We ran r2SCAN meta-GGA on Sn_Si in 2H-silicon carbide (P63mc) (site fraction 1/24) and found that its median optical excitation energy is 7.777 eV.
When the (110) surface of La5Cu4Zn (P4/mmm) (5.1 Å film) is calculated with HSEsol, the electron work function is 2.68 eV.
When Y_Pt in platinum (I4/mmm) (site fraction 1/36) is calculated with DFT (PBEsol), the substitutional energy is -3.41 eV.
We ran BEEF-vdW on As_Si in ordered Ge0.75Si0.25 (R-3) (site fraction 1/16) (remark: doubtful: it includes the strain energy of another functional's geometry) and found that its substitutional energy is -0.05 eV.
When Ge_O in cupric oxide (P42/mmc) (x_Ge = 25%) is calculated with DFT (PBEsol), the density of electronic states g(E) within roughly 0.4 eV on either side of the Fermi level is 0.149 states/eV per atom.
We ran HISS on Hf substituting for Y in Mg4LaY (F-43m) (1 in 8) and found that its density of electronic states g(E) within roughly 0.4 eV on either side of the Fermi level is 0.773 states/eV per atom.
When Ca2VO3 (Immm) is calculated with DFT-LDA, the computed widest gap in the density of states around EF is 0.981 eV and the computed electronic gap between occupied and empty levels is 0.981 eV.
When Cd substituting for Nb in monoclinic AlNbO4 (C2/m) (1 in 6) is calculated with r2SCAN meta-GGA, the net spin magnetic moment per cell is 3 μB and the largest atomic spin magnetic moment is 1.012 μB.